Computed values

At the TASK on r²SCAN geometries level, α-Ga2O3 (R-3c) containing 2.6×10²¹ cm⁻³ substitutional Mo on Ga sites (6.25% site fraction) (periodic neutral impurities, r2SCAN lattice of the undoped host, spin-orbit coupling neglected) (remark: not checked against measurements) shows a band center of the minority-spin Mo d impurity band in the conduction band relative to E_VBM of 6.57 eV, an onset of the minority-spin Mo d-derived conduction-band states above the VBM of 6.38 eV, a top of the minority-spin-channel Mo d band inside the conduction band, referenced to the VBM of 6.82 eV, an occupancy of the minority-spin Mo d level in the conduction band of 0.0 % and a share on Mo of the minority-spin Mo d level in the conduction band of 78 %.